Relaxed structures from a DFT study of Al(CH3CH(CH2)CH3)3 adsorbed on Al/Ni-terminated NiAl(110) precovered with 6.1 Cl per nm²

They can include metastable forms and reference structures, such as a clean host or a free molecule. Learned potentials proposed many of the starting structures, and made any amorphous part.

A slab (Al57C12Cl10H27Ni56), relaxed in rev-vdW-DF2 with the first 56 atoms held:
162
Lattice="14.112 0 0 -4.704 11.6418 0 0 0 27.5" pbc="T T F"
Ni 0 0 6
Ni 7.056 0 6
Al 4.704 0.832 6
Al 11.76 0.832 6
Ni 2.352 1.663 6
Ni 9.408 1.663 6
Al 0 2.495 6
Al 7.056 2.495 6
Ni 4.704 3.326 6
Ni 11.76 3.326 6
Al 2.352 4.158 6
Al 9.408 4.158 6
Ni 0 4.989 6
Ni 7.056 4.989 6
Al -2.352 5.821 6
Al 4.704 5.821 6
Ni 2.352 6.652 6
Ni 9.408 6.652 6
Al 0 7.484 6
Al 7.056 7.484 6
Ni -2.352 8.316 6
Ni 4.704 8.316 6
Al 2.352 9.147 6
Al 9.408 9.147 6
Ni 0 9.979 6
Ni 7.056 9.979 6
Al -2.352 10.81 6
Al 4.704 10.81 6
Ni 3.528 0 8.037
Ni 10.584 0 8.037
Al 1.176 0.832 8.037
Al 8.232 0.832 8.037
Ni 5.88 1.663 8.037
Ni 12.936 1.663 8.037
Al 3.528 2.495 8.037
Al 10.584 2.495 8.037
Ni 1.176 3.326 8.037
Ni 8.232 3.326 8.037
Al -1.176 4.158 8.037
Al 5.88 4.158 8.037
Ni 3.528 4.989 8.037
Ni 10.584 4.989 8.037
Al 1.176 5.821 8.037
Al 8.232 5.821 8.037
Ni -1.176 6.652 8.037
Ni 5.88 6.652 8.037
Al 3.528 7.484 8.037
Al 10.584 7.484 8.037
Ni 1.176 8.316 8.037
Ni 8.232 8.316 8.037
Al -1.176 9.147 8.037
Al 5.88 9.147 8.037
Ni -3.528 9.979 8.037
Ni 3.528 9.979 8.037
Al 1.176 10.81 8.037
Al 8.232 10.81 8.037
Al 4.731 0.817 10.048
Al 11.769 0.831 10.02
Al 7.073 2.483 10.039
Al 9.44 4.156 10.016
Al 4.731 5.817 10.047
Al 0 7.42 9.999
Al 7.068 7.489 9.999
Al 2.376 9.133 10.04
Al 9.414 9.123 10.034
Ni 7.05 9.96 10.046
Al -2.357 10.774 10.031
Al 4.686 10.811 10.032
Ni 7.09 0.008 10.134
Ni 2.371 1.632 10.118
Ni 9.414 1.666 10.055
Al 0.014 2.459 10.064
Ni 11.784 3.304 10.132
Al 2.391 4.124 10.06
Ni 7.061 5.007 10.064
Al 11.77 5.776 10.07
Ni 2.369 6.622 10.113
Ni 9.416 6.653 10.082
Ni -2.369 8.252 10.098
Ni 4.734 8.329 10.143
Ni 0.009 9.942 10.072
Ni 9.409 11.604 10.105
Ni 4.748 3.337 10.16
Ni 0.002 4.93 10.18
Ni 10.575 0.016 11.912
Ni 8.299 3.339 11.911
Ni 5.971 6.697 11.927
Ni 1.122 8.288 11.861
Ni 8.247 8.254 11.933
Ni -3.557 9.933 11.948
Ni -1.209 11.627 11.926
Ni 5.902 1.698 11.981
Ni 12.878 1.654 11.959
Ni 1.176 3.317 11.971
Ni 10.585 4.931 12.009
Ni 3.577 5.045 12
Ni -1.196 6.636 11.962
Ni 3.52 10.014 12.008
Al 3.575 2.45 12.146
Al 8.293 5.742 12.124
Al 3.543 7.475 12.139
Al -1.197 9.137 12.067
Al 5.867 9.284 12.145
Al 1.17 10.784 12.101
Al 8.194 10.793 12.106
Al 1.176 0.782 12.161
Al 10.552 2.458 12.248
Al 5.984 4.158 12.207
Al 1.246 5.743 12.153
Al 8.285 0.817 12.258
Al 10.609 7.379 12.259
Al -1.202 4.12 12.372
Cl 0.357 7.026 13.864
Cl 6.75 8.028 13.873
Cl -0.442 10.563 13.939
Cl 13.638 0.491 13.979
Cl 2.169 2.505 14
Cl 6.833 1.194 14.072
Cl 4.738 4.73 14.056
Cl 3.43 8.718 14.06
Cl -3.457 8.851 14.068
H 10.38 5.07 14.285
H 11.164 1.83 14.461
H 9.55 2.599 14.682
Cl -0.894 3.943 14.664
H 7.933 4.323 15.039
H 8.777 6.716 15.066
H 9.338 0.232 15.21
C 10.4 2.123 15.221
C 10.468 5.405 15.359
H 11.245 6.192 15.356
H 6.96 11.248 15.638
C 9.132 5.985 15.824
C 9.898 0.859 15.936
C 8.048 4.914 15.965
Al 11.254 3.727 16.117
H 7.069 5.36 16.203
C 6.342 11.634 16.462
H 8.083 1.821 16.691
H 8.298 4.209 16.776
H -0.798 5.87 16.903
H 0.444 3.561 16.97
H 10.039 7.568 17.028
H 5.951 10.769 17.02
H 11.704 0.563 17.137
C 8.925 1.22 17.064
C 9.292 6.766 17.132
H 8.339 7.223 17.439
H 8.512 0.312 17.53
H 9.436 1.799 17.851
H 9.625 6.099 17.945
C 11.909 3.62 17.998
C -0.889 5.811 18.001
C 0.338 3.607 18.065
H 11.975 2.556 18.29
H -1.801 6.357 18.291
H 0.329 2.573 18.444
H -0.026 6.341 18.433
H 1.235 4.106 18.465
C -0.934 4.354 18.472
H 11.037 4.017 18.561
H -0.951 4.374 19.58

A slab (Al57C12Cl10H27Ni56), relaxed in rev-vdW-DF2 with the first 56 atoms held:
162
Lattice="14.112 0 0 -4.704 11.6418 0 0 0 27.5" pbc="T T F"
Ni 0 0 6
Ni 7.056 0 6
Al 4.704 0.832 6
Al 11.76 0.832 6
Ni 2.352 1.663 6
Ni 9.408 1.663 6
Al 0 2.495 6
Al 7.056 2.495 6
Ni 4.704 3.326 6
Ni 11.76 3.326 6
Al 2.352 4.158 6
Al 9.408 4.158 6
Ni 0 4.989 6
Ni 7.056 4.989 6
Al -2.352 5.821 6
Al 4.704 5.821 6
Ni 2.352 6.652 6
Ni 9.408 6.652 6
Al 0 7.484 6
Al 7.056 7.484 6
Ni -2.352 8.316 6
Ni 4.704 8.316 6
Al 2.352 9.147 6
Al 9.408 9.147 6
Ni 0 9.979 6
Ni 7.056 9.979 6
Al -2.352 10.81 6
Al 4.704 10.81 6
Ni 3.528 0 8.037
Ni 10.584 0 8.037
Al 1.176 0.832 8.037
Al 8.232 0.832 8.037
Ni 5.88 1.663 8.037
Ni 12.936 1.663 8.037
Al 3.528 2.495 8.037
Al 10.584 2.495 8.037
Ni 1.176 3.326 8.037
Ni 8.232 3.326 8.037
Al -1.176 4.158 8.037
Al 5.88 4.158 8.037
Ni 3.528 4.989 8.037
Ni 10.584 4.989 8.037
Al 1.176 5.821 8.037
Al 8.232 5.821 8.037
Ni -1.176 6.652 8.037
Ni 5.88 6.652 8.037
Al 3.528 7.484 8.037
Al 10.584 7.484 8.037
Ni 1.176 8.316 8.037
Ni 8.232 8.316 8.037
Al -1.176 9.147 8.037
Al 5.88 9.147 8.037
Ni -3.528 9.979 8.037
Ni 3.528 9.979 8.037
Al 1.176 10.81 8.037
Al 8.232 10.81 8.037
Al 11.77 0.83 10.03
Ni 9.412 1.677 10.034
Al 7.076 2.473 10.039
Al 2.383 4.127 10.05
Al 9.446 4.164 10.015
Ni 7.065 4.98 10.043
Al 4.729 5.803 9.998
Al 0.003 7.431 9.999
Al 7.067 7.476 10.029
Al 2.372 9.143 10.046
Al 9.399 9.119 10.034
Al -2.347 10.782 10.027
Al 4.7 10.799 10.029
Ni 7.098 0.013 10.146
Al 4.743 0.812 10.056
Ni 2.391 1.644 10.13
Al 0.021 2.457 10.081
Ni 11.79 3.299 10.134
Al 11.766 5.775 10.065
Ni 2.369 6.632 10.096
Ni 9.422 6.649 10.078
Ni -2.366 8.262 10.085
Ni 4.719 8.303 10.11
Ni 0.008 9.95 10.086
Ni 7.057 9.972 10.089
Ni 9.407 11.599 10.115
Ni 4.731 3.323 10.157
Ni 0 4.929 10.172
Ni 3.505 -0.001 11.944
Ni 8.32 3.355 11.901
Ni 3.576 5.084 11.939
Ni -1.191 6.628 11.935
Ni 5.898 6.659 11.908
Ni 1.116 8.298 11.881
Ni -3.56 9.938 11.916
Ni 5.878 11.624 11.903
Ni 12.875 1.638 11.985
Ni 5.918 1.692 12.006
Ni 1.203 3.34 11.984
Ni 10.575 4.931 12.017
Ni 8.245 8.215 11.961
Ni 3.555 10.029 12
Al 1.193 0.772 12.131
Al 6.006 4.11 12.143
Al 1.237 5.766 12.138
Al 8.256 5.78 12.148
Al 3.522 7.52 12.119
Al -1.206 9.14 12.083
Al 1.194 10.773 12.119
Al 3.59 2.446 12.187
Al 10.567 2.438 12.229
Al 10.608 7.385 12.223
Al 5.886 9.152 12.151
Al 8.208 10.789 12.178
Al 8.308 0.83 12.253
Al -1.196 4.123 12.364
Cl 5.021 5.313 13.866
Cl 0.523 7.093 13.894
Cl -0.386 10.636 13.945
Cl -0.242 0.691 14.002
Cl -3.24 8.893 14.019
Cl 7.414 9.284 14.016
Cl 6.913 1.174 14.095
Cl 2.36 2.909 14.056
H 10.278 4.922 14.103
Cl 3.745 8.746 14.069
H 11.272 1.853 14.556
H 8.41 6.38 14.619
H 9.605 2.477 14.736
Cl -0.918 4.089 14.672
H 7.876 3.961 15.045
C 10.283 5.401 15.132
H 10.977 6.256 15.069
C 10.5 2.143 15.306
H 9.69 0.137 15.44
C 8.875 5.86 15.502
C 7.953 4.695 15.864
H 7.403 11.609 16.028
C 10.128 0.896 16.125
Al 11.204 3.874 16.065
H 6.937 5.049 16.099
H 9.528 7.762 16.37
H -1.149 6.331 16.634
C 8.903 6.895 16.631
H 8.163 1.657 16.723
C 11.356 0.258 16.778
H 8.333 4.163 16.753
H 7.889 7.258 16.857
H 0.346 4.225 17.056
C 9.065 1.222 17.179
H 6.373 10.996 17.342
H 11.838 0.959 17.479
H 9.315 6.446 17.55
H 8.763 0.316 17.727
C -1.298 6.404 17.724
H 9.457 1.943 17.916
H -2.282 6.865 17.899
C 11.769 4.082 17.966
C 0.176 4.398 18.13
H -0.53 7.088 18.117
H 11.949 3.079 18.395
H 10.829 4.432 18.441
C -1.197 5.025 18.385
H 0.982 5.055 18.493
H 0.272 3.429 18.645
H -1.277 5.184 19.478

A slab (Al57C12Cl10H27Ni56), relaxed in rev-vdW-DF2 with the first 56 atoms held:
162
Lattice="14.112 0 0 -4.704 11.6418 0 0 0 27.5" pbc="T T F"
Ni 0 0 6
Ni 7.056 0 6
Al 4.704 0.832 6
Al 11.76 0.832 6
Ni 2.352 1.663 6
Ni 9.408 1.663 6
Al 0 2.495 6
Al 7.056 2.495 6
Ni 4.704 3.326 6
Ni 11.76 3.326 6
Al 2.352 4.158 6
Al 9.408 4.158 6
Ni 0 4.989 6
Ni 7.056 4.989 6
Al -2.352 5.821 6
Al 4.704 5.821 6
Ni 2.352 6.652 6
Ni 9.408 6.652 6
Al 0 7.484 6
Al 7.056 7.484 6
Ni -2.352 8.316 6
Ni 4.704 8.316 6
Al 2.352 9.147 6
Al 9.408 9.147 6
Ni 0 9.979 6
Ni 7.056 9.979 6
Al -2.352 10.81 6
Al 4.704 10.81 6
Ni 3.528 0 8.037
Ni 10.584 0 8.037
Al 1.176 0.832 8.037
Al 8.232 0.832 8.037
Ni 5.88 1.663 8.037
Ni 12.936 1.663 8.037
Al 3.528 2.495 8.037
Al 10.584 2.495 8.037
Ni 1.176 3.326 8.037
Ni 8.232 3.326 8.037
Al -1.176 4.158 8.037
Al 5.88 4.158 8.037
Ni 3.528 4.989 8.037
Ni 10.584 4.989 8.037
Al 1.176 5.821 8.037
Al 8.232 5.821 8.037
Ni -1.176 6.652 8.037
Ni 5.88 6.652 8.037
Al 3.528 7.484 8.037
Al 10.584 7.484 8.037
Ni 1.176 8.316 8.037
Ni 8.232 8.316 8.037
Al -1.176 9.147 8.037
Al 5.88 9.147 8.037
Ni -3.528 9.979 8.037
Ni 3.528 9.979 8.037
Al 1.176 10.81 8.037
Al 8.232 10.81 8.037
Al 4.697 0.824 10.011
Al 11.731 0.815 10.027
Al -0.011 2.49 10.03
Al 7.086 2.518 10.041
Al 9.406 4.147 10.038
Al 2.35 4.163 10.017
Al 4.725 5.829 10.04
Al 11.736 5.798 10.026
Al 7.058 7.473 10.041
Al 9.409 9.134 9.995
Al 2.334 9.156 10.013
Al 4.71 10.814 10.019
Ni 7.086 0.039 10.059
Ni 9.367 1.633 10.131
Ni 2.35 1.688 10.13
Ni 4.71 3.334 10.084
Ni 11.745 3.315 10.115
Ni -0.017 5.002 10.12
Ni 7.052 4.99 10.054
Ni 9.423 6.646 10.118
Ni 2.384 6.656 10.126
Al 0.025 7.493 10.063
Ni 4.711 8.319 10.102
Ni -0.023 9.966 10.137
Ni 7.045 9.956 10.104
Al -2.34 10.82 10.058
Ni -4.697 11.639 10.1
Ni -2.336 8.309 10.162
Ni 5.876 1.686 11.856
Ni 12.848 1.678 11.923
Ni 1.214 3.299 11.913
Ni 3.516 5.003 11.899
Ni -1.183 6.619 11.896
Ni 8.21 8.33 11.943
Ni -3.553 9.962 11.889
Ni 3.515 9.988 11.871
Ni 3.609 0.013 11.966
Ni 10.486 0.023 11.969
Ni 8.263 3.363 12.042
Ni 10.504 4.928 12.041
Ni 5.933 6.62 11.985
Ni 1.232 8.396 11.989
Al 10.539 2.464 12.149
Al -1.179 4.124 12.14
Al 8.19 5.798 12.13
Al 1.217 10.84 12.116
Al 8.201 10.833 12.075
Al 1.195 0.809 12.173
Al 3.558 2.509 12.207
Al 5.939 4.118 12.189
Al 1.196 5.808 12.151
Al 3.528 7.528 12.167
Al 10.575 7.46 12.15
Al 5.884 9.129 12.179
Al -1.144 9.181 12.314
Al 8.149 0.869 12.522
Cl 13.601 0.597 13.929
Cl -2.439 6.127 13.868
Cl 9.568 8.78 13.861
Cl 2.872 0.991 14.012
Cl 0.241 3.881 14.002
Cl 4.253 4.111 14.001
Cl 1.436 7.103 14.026
Cl 4.925 7.351 14.017
Cl 6.085 10.54 14.031
H 1.241 11.213 14.327
Al 9.002 3.635 14.369
C 7.774 0.766 14.539
Cl -1.192 9.263 14.508
H 3.18 9.647 14.639
H 7.438 1.796 14.779
H 10.858 1.788 14.806
H 11.52 3.414 14.755
H 8.74 0.605 15.044
H 7.613 6.491 14.985
C 2.024 11.433 15.106
C 10.674 2.824 15.156
H 6.703 4.145 15.351
C 2.656 10.103 15.495
C 7.719 4.436 15.672
H 1.896 9.39 15.85
C 7.748 5.95 15.947
H 9.938 6.138 15.917
H 5.46 1.347 15.971
C 5.948 0.407 16.272
H 3.398 10.255 16.296
H 5.622 6.032 16.47
H 7.895 3.901 16.626
C 9.079 6.392 16.558
H 0.467 11.359 16.634
C 10.784 2.84 16.701
H -1.23 3.463 16.716
H 9.103 7.48 16.724
H 12.641 1.702 16.779
C 6.593 6.354 16.872
H 10.226 0.762 17.02
H 6.559 7.446 17.017
H 6.63 0.63 17.11
H 8.848 1.884 17.1
C 12.245 2.668 17.133
H 10.443 3.827 17.066
C 9.912 1.766 17.353
H 9.232 5.899 17.532
H 6.722 5.883 17.861
H 12.341 2.693 18.23
H 10.003 1.798 18.449

A slab (Al57C12Cl10H27Ni56), relaxed in rev-vdW-DF2 with the first 56 atoms held:
162
Lattice="14.112 0 0 -4.704 11.6418 0 0 0 27.5" pbc="T T F"
Ni 0 0 6
Ni 7.056 0 6
Al 4.704 0.832 6
Al 11.76 0.832 6
Ni 2.352 1.663 6
Ni 9.408 1.663 6
Al 0 2.495 6
Al 7.056 2.495 6
Ni 4.704 3.326 6
Ni 11.76 3.326 6
Al 2.352 4.158 6
Al 9.408 4.158 6
Ni 0 4.989 6
Ni 7.056 4.989 6
Al -2.352 5.821 6
Al 4.704 5.821 6
Ni 2.352 6.652 6
Ni 9.408 6.652 6
Al 0 7.484 6
Al 7.056 7.484 6
Ni -2.352 8.316 6
Ni 4.704 8.316 6
Al 2.352 9.147 6
Al 9.408 9.147 6
Ni 0 9.979 6
Ni 7.056 9.979 6
Al -2.352 10.81 6
Al 4.704 10.81 6
Ni 3.528 0 8.037
Ni 10.584 0 8.037
Al 1.176 0.832 8.037
Al 8.232 0.832 8.037
Ni 5.88 1.663 8.037
Ni 12.936 1.663 8.037
Al 3.528 2.495 8.037
Al 10.584 2.495 8.037
Ni 1.176 3.326 8.037
Ni 8.232 3.326 8.037
Al -1.176 4.158 8.037
Al 5.88 4.158 8.037
Ni 3.528 4.989 8.037
Ni 10.584 4.989 8.037
Al 1.176 5.821 8.037
Al 8.232 5.821 8.037
Ni -1.176 6.652 8.037
Ni 5.88 6.652 8.037
Al 3.528 7.484 8.037
Al 10.584 7.484 8.037
Ni 1.176 8.316 8.037
Ni 8.232 8.316 8.037
Al -1.176 9.147 8.037
Al 5.88 9.147 8.037
Ni -3.528 9.979 8.037
Ni 3.528 9.979 8.037
Al 1.176 10.81 8.037
Al 8.232 10.81 8.037
Ni 7.062 0.006 10.049
Al 4.699 0.855 10.029
Al -0.033 2.512 10
Al 7.077 2.519 10.028
Al 2.346 4.169 10.014
Al 11.727 5.824 10.008
Al 9.384 9.149 10.004
Al 2.342 9.169 9.992
Al 4.723 10.826 10.045
Ni 14.099 0.005 10.082
Al 11.734 0.842 10.068
Ni 2.336 1.683 10.098
Ni 9.409 1.656 10.063
Ni 4.728 3.342 10.089
Ni 11.72 3.319 10.098
Al 9.373 4.147 10.057
Ni 0.002 5.031 10.123
Ni 7.042 5.011 10.057
Al 4.713 5.844 10.057
Ni 9.385 6.635 10.08
Ni 2.346 6.66 10.15
Al 0.005 7.512 10.08
Al 7.044 7.484 10.061
Ni -2.345 8.334 10.139
Ni 4.694 8.342 10.142
Ni 7.06 9.983 10.139
Al -2.347 10.822 10.068
Ni 0 10.007 10.161
Ni 5.901 1.719 11.919
Ni 1.167 3.322 11.871
Ni 3.473 4.988 11.9
Ni -1.199 6.598 11.913
Ni 1.254 8.377 11.931
Ni -3.566 9.898 11.91
Ni 3.508 10.006 11.889
Ni 3.583 0.063 11.977
Ni 10.522 0.07 12.041
Ni 12.933 1.659 11.972
Ni 10.529 4.914 11.968
Ni 5.937 6.65 12.032
Ni 8.225 8.293 11.97
Al 1.171 0.821 12.091
Al 8.19 0.924 12.148
Al 3.54 2.502 12.148
Ni 8.196 3.349 12.052
Al -1.227 4.174 12.058
Al 3.533 7.473 12.142
Al 10.536 7.464 12.074
Al 8.189 10.909 12.126
Al 10.504 2.498 12.247
Al 5.913 4.159 12.195
Al 8.204 5.804 12.211
Al 5.89 9.138 12.18
Al 1.152 10.96 12.172
Al 1.165 5.87 12.31
Al -1.167 9.162 12.266
Cl -0.322 3.008 13.821
Cl 11.488 6.286 13.819
Cl 2.148 9.643 13.818
Cl 4.101 3.963 13.945
Cl 9.178 9.788 13.878
Cl 2.405 0.786 14.022
Cl 4.716 7.203 14.058
Cl 5.814 10.47 14.057
Cl -1.202 9.2 14.444
H 10.906 1.97 14.531
Cl 1.123 6.049 14.485
H 8.92 6.475 14.721
H 5.459 1.472 14.812
H 11.004 3.713 14.842
Al 8.474 3.122 14.934
H 7.824 0.609 15.101
C 10.47 2.794 15.144
H 6.791 5.08 15.142
H 6.855 7.563 15.531
C 7.463 1.522 15.618
C 7.763 4.88 15.634
C 8.553 6.192 15.736
C 5.942 1.423 15.813
H 1.208 10.867 15.903
H 5.561 3.551 16.245
C 7.677 7.351 16.227
H 11.618 0.471 16.335
H 10.443 5.253 16.329
H 8.265 8.275 16.351
C 5.541 0.092 16.464
H 12.988 2.544 16.496
H -0.258 11.639 16.542
H 9.859 0.486 16.59
H 7.927 1.449 16.629
C 10.817 2.465 16.631
C 5.385 2.559 16.676
H 7.482 4.587 16.669
C 9.769 6.054 16.654
H 10.348 6.989 16.699
H 4.299 2.443 16.824
C 10.802 0.959 16.896
H 12.248 4.121 16.854
C 12.176 3.041 17.049
H 7.233 7.1 17.205
H 10.051 2.934 17.283
H 5.96 0.033 17.483
H 5.858 2.538 17.673
H 9.435 5.815 17.678
H 10.958 0.746 17.964
H 12.354 2.877 18.124

A slab (Al57C12Cl10H27Ni56), relaxed in rev-vdW-DF2 with the first 56 atoms held:
162
Lattice="14.112 0 0 -4.704 11.6418 0 0 0 27.5" pbc="T T F"
Ni 0 0 6
Ni 7.056 0 6
Al 4.704 0.832 6
Al 11.76 0.832 6
Ni 2.352 1.663 6
Ni 9.408 1.663 6
Al 0 2.495 6
Al 7.056 2.495 6
Ni 4.704 3.326 6
Ni 11.76 3.326 6
Al 2.352 4.158 6
Al 9.408 4.158 6
Ni 0 4.989 6
Ni 7.056 4.989 6
Al -2.352 5.821 6
Al 4.704 5.821 6
Ni 2.352 6.652 6
Ni 9.408 6.652 6
Al 0 7.484 6
Al 7.056 7.484 6
Ni -2.352 8.316 6
Ni 4.704 8.316 6
Al 2.352 9.147 6
Al 9.408 9.147 6
Ni 0 9.979 6
Ni 7.056 9.979 6
Al -2.352 10.81 6
Al 4.704 10.81 6
Ni 3.528 0 8.037
Ni 10.584 0 8.037
Al 1.176 0.832 8.037
Al 8.232 0.832 8.037
Ni 5.88 1.663 8.037
Ni 12.936 1.663 8.037
Al 3.528 2.495 8.037
Al 10.584 2.495 8.037
Ni 1.176 3.326 8.037
Ni 8.232 3.326 8.037
Al -1.176 4.158 8.037
Al 5.88 4.158 8.037
Ni 3.528 4.989 8.037
Ni 10.584 4.989 8.037
Al 1.176 5.821 8.037
Al 8.232 5.821 8.037
Ni -1.176 6.652 8.037
Ni 5.88 6.652 8.037
Al 3.528 7.484 8.037
Al 10.584 7.484 8.037
Ni 1.176 8.316 8.037
Ni 8.232 8.316 8.037
Al -1.176 9.147 8.037
Al 5.88 9.147 8.037
Ni -3.528 9.979 8.037
Ni 3.528 9.979 8.037
Al 1.176 10.81 8.037
Al 8.232 10.81 8.037
Al 4.713 0.84 10.038
Al -0.005 2.491 10.01
Al 7.052 2.481 9.997
Al 9.409 4.127 10.022
Al 4.696 5.795 10.047
Al 0 7.494 10.047
Al 7.076 7.457 10.012
Al 2.372 9.146 10
Al 9.415 9.13 10.023
Al -2.323 10.802 10.037
Ni 2.38 11.635 10.043
Al 11.745 0.794 10.064
Ni 9.403 1.641 10.084
Ni 2.368 1.667 10.071
Ni 4.706 3.349 10.094
Ni 11.749 3.295 10.114
Al 2.352 4.151 10.061
Ni 0.021 4.989 10.115
Ni 7.02 4.97 10.111
Al -2.346 5.818 10.055
Ni 9.44 6.613 10.121
Ni 2.368 6.65 10.114
Ni 4.701 8.33 10.055
Ni 7.056 9.942 10.136
Ni 0.034 9.986 10.129
Al 4.725 10.806 10.079
Ni -4.698 11.636 10.095
Ni -2.343 8.301 10.16
Ni 12.931 1.629 11.923
Ni 5.92 1.725 11.928
Ni 8.163 3.294 11.896
Ni 10.55 4.933 11.947
Ni 5.895 6.646 11.916
Ni 1.219 8.346 11.902
Ni 8.217 8.302 11.908
Ni -3.474 9.896 11.911
Ni 3.539 0.046 11.979
Ni 1.206 3.172 11.952
Ni 3.549 4.935 12.007
Ni -1.111 6.61 12.003
Ni 3.457 10.031 11.956
Al 1.219 0.753 12.109
Al -1.19 4.194 12.087
Al 1.168 5.846 12.146
Al 8.232 5.787 12.132
Al 3.623 7.429 12.101
Al 1.185 10.921 12.145
Ni 5.86 11.64 12.068
Al 8.195 0.854 12.208
Al 10.56 2.405 12.208
Al 3.582 2.464 12.19
Al 10.602 7.432 12.233
Al -1.128 9.133 12.211
Al 5.896 9.085 12.17
Al 8.236 10.807 12.157
Al 5.887 4.134 12.38
Cl -0.328 2.986 13.85
Cl 2.771 8.694 13.842
Cl 10.426 3.827 14.04
Cl 2.341 5.35 14.039
Cl 8.806 7.3 13.98
Cl -0.342 10.648 14.04
Cl -4.258 10.857 13.964
Cl -1.869 7.489 14.061
Cl 6.253 10.339 14.085
Cl 6.112 5.043 14.493
H 7.547 2.078 14.845
H 4.31 2.323 14.924
H 3.733 11.337 15.033
H 2.33 0.878 15.224
H 3.527 3.626 15.839
C 7.49 2.141 15.954
C 4.197 2.751 15.95
H 6.306 0.343 16.137
C 3.665 11.407 16.131
C 2.17 1.268 16.24
H 1.472 2.12 16.169
H 8.478 2.516 16.287
H 8.58 5.053 16.302
Al 6.027 3.412 16.416
H 9.347 0.119 16.498
C 7.261 0.738 16.539
H 3.498 10.391 16.525
H 1.684 0.477 16.837
H 4.145 0.826 16.941
C 3.499 1.721 16.851
H 8.07 6.639 16.929
C 8.536 5.678 17.209
H 9.571 5.886 17.523
H 5.792 5.686 17.624
C 6.284 4.728 17.888
C 7.141 0.788 18.067
H 2.654 3.197 18.208
C 3.261 2.277 18.258
C 7.733 5.006 18.325
H 6.302 1.424 18.395
H 8.062 1.202 18.51
H 2.276 11.428 18.495
H 8.221 4.038 18.552
H 4.202 2.532 18.768
H 5.71 4.344 18.754
H 2.724 1.552 18.888
H 7.313 6.839 19.421
C 7.783 5.857 19.599
H 8.819 6.032 19.931
H 7.238 5.372 20.422
